Simulation summary

Q: What does r2SCAN+rVV10 give for the reaction Ti-O + H2 → Ti-H + H-O of one molecule with one Ti-O bond in glassy SrTiO3 (at one 1.84 Å bond picked for a low product, with the attacked Ti bonded to 5 O, and the leaving O to 1 Ti and 4 Sr at angles of 89°, 95°, 105° and 159° to the bond, with the molecule beside it, before it reacts) (remark: a learned potential made the glass; other bonds change too)?
A: The distance from the attacked Ti to the leaving O is 1.87 Å, the distance from the attacked Ti to the molecule's attacking H is 2.41 Å, the distance from the molecule's attacking H to the transferred H is 0.77 Å and the distance from the leaving O to the transferred H is 2.80 Å.